Simulation summary

ωB97X-D3(BJ) predicts that the gas-phase abstraction reaction of MoO₂Cl₂ with GeH₃ to give MoO₂Cl and GeH₃Cl has a charge on Mo in the first product from Hirshfeld population analysis of 0.86 e, a Ge–Cl internuclear separation for the new bond in the second-listed product of 2.15 Å, a Mayer bond order of the new Ge-Cl bond in the second product of 1.01 and a net charge on Ge in the second product from Hirshfeld population analysis of 0.33 e.